Q: What does the RPA on a reaction (on r2SCAN's orbitals) give for Co₂SbTe (P-6m2, no. 187)?
A: The energy released on reaction with solid S (RPA) is 1.64 eV per S atom.

Q: What does the RPA on a reaction (on r2SCAN's orbitals) give for NiTe₂ (Pnnm, no. 58) (reaction: uptake_S)?
A: The energy released on reaction with solid S (RPA) is 0.28 eV per S atom.

Task: estimate the the RPA on a reaction (on r2SCAN's orbitals) result for paolovite (Pd₂Sn) (reaction: uptake_S).
Answer: energy released on reaction with solid S (RPA) 0.33 eV per S atom

Q: What does the RPA on a reaction (on r2SCAN's orbitals) give for Rh₃Te₈ (R-3, no. 148) (reaction: uptake_S)?
A: The energy released on reaction with solid S (RPA) is 0.06 eV per S atom.

Q: What does the RPA on a reaction (on r2SCAN's orbitals) give for Mn₅Fe₅Si₆ (Amm2, no. 38)?
A: The energy released on reaction with solid S (RPA) is 1.92 eV per S atom.